Calculated properties

According to TASK on r2SCAN geometries, bulk ZnO (P63mc) in which titanium occupies 2.78% of the zinc positions (impurity density 1.2×10²¹ cm⁻³) (periodic array of neutral dopants, at the undoped r2SCAN lattice, no spin-orbit coupling) (remark: not checked against measurements; dopant states pin the Fermi level, so the carrier count is an estimate) has a mean energy of the lowest majority-spin Ti d level in the conduction band (above the valence band edge) of 3.51 eV, a bottom of the lowest majority-spin Ti d level in the conduction band (above the valence band edge) of 3.40 eV, a top of the lowest majority-spin Ti d level in the conduction band (above the valence band edge) of 3.56 eV, a lowest majority-spin Ti d-level occupancy in the CB of 16 % and a share on Ti of the lowest majority-spin Ti d level in the conduction band of 79 %.